Computed values

- CuAg2C3N3Se2S [Cm]: HSE (remark: doubtful: it includes the strain energy of another functional's geometry) enthalpy of mixing ΔH_mix from the Cm end members CuAg2C3N3S3 and CuAg2C3N3Se3 3.037 meV/atom